First-principles data

We ran r2SCAN+rVV10 on Cd3In (space group No. 221) and found that its transport spin polarisation Pt (negative for minority spin) is 0.00 %, its Fermi velocity (RMS average) is 15.83 10⁵ m/s, its lowest intraband plasma frequency over all polarization directions is 9.67 eV, its product of bulk resistivity and electron mean free path is 8.5 10⁻¹⁶ Ω m², its ρ × λ (best axis) is 8.5 10⁻¹⁶ Ω m² and its worst-axis ρλ product is 8.5 10⁻¹⁶ Ω m².

We ran r2SCAN on LiNb2O4 (space group No. 164) and found that its transport spin polarisation Pt (negative for minority spin) is 0.00 %, its lowest intraband plasma frequency over all polarization directions is 0.73 eV, its maximum directional plasma frequency ωp,max is 3.28 eV, its product of bulk resistivity and electron mean free path is 20.7 10⁻¹⁶ Ω m², its ρ × λ (best axis) is 14.4 10⁻¹⁶ Ω m² and its worst-axis ρλ product is 175.5 10⁻¹⁶ Ω m².

When Ca3WN3 (space group Cmcm) is calculated with r2SCAN, the transport spin polarisation Pt (negative for minority spin) is 34 %, the lowest intraband plasma frequency over all polarization directions is 1.21 eV, the maximum directional plasma frequency ωp,max is 2.42 eV, the product of bulk resistivity and electron mean free path is 42.5 10⁻¹⁶ Ω m², the ρ × λ (best axis) is 25.7 10⁻¹⁶ Ω m² and the worst-axis ρλ product is 66.8 10⁻¹⁶ Ω m².

When CsBaSr2 (space group No. 225) is calculated with r2SCAN+rVV10, the transport spin polarisation Pt (negative for minority spin) is 0.00 %, the Fermi velocity (RMS average) is 2.54 10⁵ m/s, the lowest intraband plasma frequency over all polarization directions is 1.60 eV, the product of bulk resistivity and electron mean free path is 51.5 10⁻¹⁶ Ω m², the ρ × λ (best axis) is 51.5 10⁻¹⁶ Ω m² and the worst-axis ρλ product is 51.5 10⁻¹⁶ Ω m².

We ran r2SCAN on MgAu3 (space group Pm-3m) and found that its transport spin polarisation Pt (negative for minority spin) is 0.00 %, its lowest intraband plasma frequency over all polarization directions is 8.51 eV, its maximum directional plasma frequency ωp,max is 8.51 eV, its product of bulk resistivity and electron mean free path is 8.8 10⁻¹⁶ Ω m², its ρ × λ (best axis) is 8.8 10⁻¹⁶ Ω m² and its worst-axis ρλ product is 8.8 10⁻¹⁶ Ω m².

When Sc2AuZn (space group P4/mmm) is calculated with r2SCAN, the transport spin polarisation Pt (negative for minority spin) is 0.00 %, the lowest intraband plasma frequency over all polarization directions is 2.93 eV, the maximum directional plasma frequency ωp,max is 4.91 eV, the product of bulk resistivity and electron mean free path is 19.7 10⁻¹⁶ Ω m², the ρ × λ (best axis) is 12.4 10⁻¹⁶ Ω m² and the worst-axis ρλ product is 27.8 10⁻¹⁶ Ω m².

We ran r2SCAN on K2MgGa3F12 (space group No. 224) and found that its transport spin polarisation Pt (negative for minority spin) is 0.00 %, its lowest intraband plasma frequency over all polarization directions is 2.43 eV, its maximum directional plasma frequency ωp,max is 2.43 eV, its product of bulk resistivity and electron mean free path is 50.0 10⁻¹⁶ Ω m², its ρ × λ (best axis) is 50.0 10⁻¹⁶ Ω m² and its worst-axis ρλ product is 50.0 10⁻¹⁶ Ω m².

We ran r2SCAN on ScGe3 (space group No. 221) and found that its transport spin polarisation Pt (negative for minority spin) is 0.00 %, its lowest intraband plasma frequency over all polarization directions is 8.58 eV, its maximum directional plasma frequency ωp,max is 8.58 eV, its product of bulk resistivity and electron mean free path is 7.2 10⁻¹⁶ Ω m², its ρ × λ (best axis) is 7.2 10⁻¹⁶ Ω m² and its worst-axis ρλ product is 7.2 10⁻¹⁶ Ω m².

When YGa (space group Cmcm) is calculated with r2SCAN, the transport spin polarisation Pt (negative for minority spin) is 38 %, the lowest intraband plasma frequency over all polarization directions is 2.63 eV, the maximum directional plasma frequency ωp,max is 3.82 eV, the product of bulk resistivity and electron mean free path is 20.9 10⁻¹⁶ Ω m², the ρ × λ (best axis) is 15.1 10⁻¹⁶ Ω m² and the worst-axis ρλ product is 31.3 10⁻¹⁶ Ω m².

When HoCo2B2 (space group I4/mmm) is calculated with r2SCAN, the transport spin polarisation Pt (negative for minority spin) is 0.00 %.

We ran r2SCAN+rVV10 on Sb2O3Cl3 (space group No. 155) and found that its transport spin polarisation Pt (negative for minority spin) is 0.00 %, its Fermi velocity (RMS average) is 2.71 10⁵ m/s, its lowest intraband plasma frequency over all polarization directions is 0.82 eV, its product of bulk resistivity and electron mean free path is 42.7 10⁻¹⁶ Ω m², its ρ × λ (best axis) is 30.8 10⁻¹⁶ Ω m² and its worst-axis ρλ product is 189.4 10⁻¹⁶ Ω m².

We ran r2SCAN+rVV10 on Ba2ZnSbO6 (space group No. 225) and found that its transport spin polarisation Pt (negative for minority spin) is -100 %, its Fermi velocity (RMS average) is 1.79 10⁵ m/s, its lowest intraband plasma frequency over all polarization directions is 2.01 eV, its product of bulk resistivity and electron mean free path is 23.0 10⁻¹⁶ Ω m², its ρ × λ (best axis) is 23.0 10⁻¹⁶ Ω m² and its worst-axis ρλ product is 23.0 10⁻¹⁶ Ω m².

When KCa3N12 (space group No. 191) is calculated with r2SCAN, the transport spin polarisation Pt (negative for minority spin) is 0.00 %, the lowest intraband plasma frequency over all polarization directions is 2.00 eV, the maximum directional plasma frequency ωp,max is 2.23 eV, the product of bulk resistivity and electron mean free path is 25.4 10⁻¹⁶ Ω m², the ρ × λ (best axis) is 24.0 10⁻¹⁶ Ω m² and the worst-axis ρλ product is 26.1 10⁻¹⁶ Ω m².

When Ba2BiCdO6 (space group Fm-3m) is calculated with r2SCAN+rVV10, the transport spin polarisation Pt (negative for minority spin) is 0.00 %, the Fermi velocity (RMS average) is 4.10 10⁵ m/s, the lowest intraband plasma frequency over all polarization directions is 2.85 eV, the product of bulk resistivity and electron mean free path is 25.5 10⁻¹⁶ Ω m², the ρ × λ (best axis) is 25.5 10⁻¹⁶ Ω m² and the worst-axis ρλ product is 25.5 10⁻¹⁶ Ω m².

When Cu2BN (space group R3m) is calculated with r2SCAN, the transport spin polarisation Pt (negative for minority spin) is 0.00 %, the lowest intraband plasma frequency over all polarization directions is 1.57 eV, the maximum directional plasma frequency ωp,max is 6.62 eV, the product of bulk resistivity and electron mean free path is 15.0 10⁻¹⁶ Ω m², the ρ × λ (best axis) is 10.4 10⁻¹⁶ Ω m² and the worst-axis ρλ product is 132.1 10⁻¹⁶ Ω m².

We ran r2SCAN on CsHo2Te3 (space group P-6m2) and found that its transport spin polarisation Pt (negative for minority spin) is -1 %, its lowest intraband plasma frequency over all polarization directions is 0.67 eV, its maximum directional plasma frequency ωp,max is 2.79 eV, its product of bulk resistivity and electron mean free path is 45.3 10⁻¹⁶ Ω m², its ρ × λ (best axis) is 31.5 10⁻¹⁶ Ω m² and its worst-axis ρλ product is 386.7 10⁻¹⁶ Ω m².

When Ge5Te4I (space group No. 139) is calculated with r2SCAN+rVV10, the transport spin polarisation Pt (negative for minority spin) is 0.00 %, the Fermi velocity (RMS average) is 5.46 10⁵ m/s, the lowest intraband plasma frequency over all polarization directions is 3.01 eV, the product of bulk resistivity and electron mean free path is 20.5 10⁻¹⁶ Ω m², the ρ × λ (best axis) is 17.6 10⁻¹⁶ Ω m² and the worst-axis ρλ product is 30.7 10⁻¹⁶ Ω m².

We ran r2SCAN on PdAg3H (space group P4/mmm) and found that its transport spin polarisation Pt (negative for minority spin) is 0.00 %, its lowest intraband plasma frequency over all polarization directions is 4.28 eV, its maximum directional plasma frequency ωp,max is 6.03 eV, its product of bulk resistivity and electron mean free path is 18.0 10⁻¹⁶ Ω m², its ρ × λ (best axis) is 15.1 10⁻¹⁶ Ω m² and its worst-axis ρλ product is 29.2 10⁻¹⁶ Ω m².

When Ti3Ni2Ga (space group Fd-3m) is calculated with r2SCAN, the transport spin polarisation Pt (negative for minority spin) is 37 %, the lowest intraband plasma frequency over all polarization directions is 1.71 eV, the maximum directional plasma frequency ωp,max is 1.71 eV, the product of bulk resistivity and electron mean free path is 27.2 10⁻¹⁶ Ω m², the ρ × λ (best axis) is 27.2 10⁻¹⁶ Ω m² and the worst-axis ρλ product is 27.2 10⁻¹⁶ Ω m².

We ran r2SCAN on Ti3Pd2CuO (space group No. 227) and found that its transport spin polarisation Pt (negative for minority spin) is 0.00 %, its lowest intraband plasma frequency over all polarization directions is 2.33 eV, its maximum directional plasma frequency ωp,max is 2.33 eV, its product of bulk resistivity and electron mean free path is 19.3 10⁻¹⁶ Ω m², its ρ × λ (best axis) is 19.3 10⁻¹⁶ Ω m² and its worst-axis ρλ product is 19.3 10⁻¹⁶ Ω m².

When Hf2CN (space group No. 141) is calculated with r2SCAN, the transport spin polarisation Pt (negative for minority spin) is 0.00 %, the lowest intraband plasma frequency over all polarization directions is 5.20 eV, the maximum directional plasma frequency ωp,max is 6.69 eV, the product of bulk resistivity and electron mean free path is 12.2 10⁻¹⁶ Ω m², the ρ × λ (best axis) is 10.8 10⁻¹⁶ Ω m² and the worst-axis ρλ product is 16.4 10⁻¹⁶ Ω m².

When BiNF (space group R3m) is calculated with r2SCAN+rVV10, the transport spin polarisation Pt (negative for minority spin) is 0.00 %, the Fermi velocity (RMS average) is 2.73 10⁵ m/s, the lowest intraband plasma frequency over all polarization directions is 0.55 eV, the product of bulk resistivity and electron mean free path is 42.0 10⁻¹⁶ Ω m², the ρ × λ (best axis) is 28.9 10⁻¹⁶ Ω m² and the worst-axis ρλ product is 476.3 10⁻¹⁶ Ω m².

When Mo3Pd4 (space group No. 148) is calculated with r2SCAN, the transport spin polarisation Pt (negative for minority spin) is 0.00 %, the lowest intraband plasma frequency over all polarization directions is 2.70 eV, the maximum directional plasma frequency ωp,max is 2.81 eV, the product of bulk resistivity and electron mean free path is 14.8 10⁻¹⁶ Ω m², the ρ × λ (best axis) is 14.1 10⁻¹⁶ Ω m² and the worst-axis ρλ product is 15.1 10⁻¹⁶ Ω m².

We ran r2SCAN on MoNCl (space group No. 59) and found that its transport spin polarisation Pt (negative for minority spin) is 0.00 %, its lowest intraband plasma frequency over all polarization directions is 0.10 eV, its maximum directional plasma frequency ωp,max is 6.30 eV, its product of bulk resistivity and electron mean free path is 24.3 10⁻¹⁶ Ω m², its ρ × λ (best axis) is 8.6 10⁻¹⁶ Ω m² and its Fermi velocity (RMS average) is 6.51 10⁵ m/s.

We ran r2SCAN on LaSb2Te5 (space group No. 129) and found that its transport spin polarisation Pt (negative for minority spin) is 0.00 %, its lowest intraband plasma frequency over all polarization directions is 1.46 eV, its maximum directional plasma frequency ωp,max is 8.21 eV, its product of bulk resistivity and electron mean free path is 14.2 10⁻¹⁶ Ω m², its ρ × λ (best axis) is 9.8 10⁻¹⁶ Ω m² and its worst-axis ρλ product is 130.5 10⁻¹⁶ Ω m².

We ran r2SCAN on PtAu3H (space group No. 156) and found that its transport spin polarisation Pt (negative for minority spin) is 0.00 %, its lowest intraband plasma frequency over all polarization directions is 6.99 eV, its maximum directional plasma frequency ωp,max is 8.23 eV, its product of bulk resistivity and electron mean free path is 9.4 10⁻¹⁶ Ω m², its ρ × λ (best axis) is 8.4 10⁻¹⁶ Ω m² and its worst-axis ρλ product is 12.5 10⁻¹⁶ Ω m².

We ran r2SCAN on LaY2C6 (space group C2/m) and found that its transport spin polarisation Pt (negative for minority spin) is 0.00 %, its lowest intraband plasma frequency over all polarization directions is 5.52 eV, its maximum directional plasma frequency ωp,max is 6.87 eV, its product of bulk resistivity and electron mean free path is 12.3 10⁻¹⁶ Ω m², its ρ × λ (best axis) is 9.6 10⁻¹⁶ Ω m² and its worst-axis ρλ product is 14.5 10⁻¹⁶ Ω m².

When ZnAl5Si (space group No. 160) is calculated with r2SCAN, the transport spin polarisation Pt (negative for minority spin) is 0.00 %, the lowest intraband plasma frequency over all polarization directions is 9.59 eV, the maximum directional plasma frequency ωp,max is 9.82 eV, the product of bulk resistivity and electron mean free path is 7.0 10⁻¹⁶ Ω m², the ρ × λ (best axis) is 6.7 10⁻¹⁶ Ω m² and the worst-axis ρλ product is 7.5 10⁻¹⁶ Ω m².

We ran r2SCAN on CsCl-type zirconium cobalt and found that its transport spin polarisation Pt (negative for minority spin) is 44 %, its lowest intraband plasma frequency over all polarization directions is 5.11 eV, its maximum directional plasma frequency ωp,max is 5.11 eV, its product of bulk resistivity and electron mean free path is 10.9 10⁻¹⁶ Ω m², its ρ × λ (best axis) is 10.9 10⁻¹⁶ Ω m² and its worst-axis ρλ product is 10.9 10⁻¹⁶ Ω m².

When ruthenia (space group No. 87) is calculated with r2SCAN+rVV10, the transport spin polarisation Pt (negative for minority spin) is 0.00 %, the Fermi velocity (RMS average) is 1.19 10⁵ m/s, the lowest intraband plasma frequency over all polarization directions is 0.76 eV, the product of bulk resistivity and electron mean free path is 53.6 10⁻¹⁶ Ω m², the ρ × λ (best axis) is 30.7 10⁻¹⁶ Ω m² and the worst-axis ρλ product is 85.3 10⁻¹⁶ Ω m².

We ran r2SCAN on WAl4 (space group No. 8) and found that its transport spin polarisation Pt (negative for minority spin) is 0.00 %, its lowest intraband plasma frequency over all polarization directions is 1.32 eV, its maximum directional plasma frequency ωp,max is 3.02 eV, its product of bulk resistivity and electron mean free path is 34.5 10⁻¹⁶ Ω m², its ρ × λ (best axis) is 20.3 10⁻¹⁶ Ω m² and its worst-axis ρλ product is 73.9 10⁻¹⁶ Ω m².

We ran r2SCAN on Ba3BiN4 (space group Immm) and found that its transport spin polarisation Pt (negative for minority spin) is 0.00 %, its lowest intraband plasma frequency over all polarization directions is 0.43 eV, its maximum directional plasma frequency ωp,max is 2.53 eV, its product of bulk resistivity and electron mean free path is 40.1 10⁻¹⁶ Ω m², its ρ × λ (best axis) is 26.2 10⁻¹⁶ Ω m² and its worst-axis ρλ product is 894.3 10⁻¹⁶ Ω m².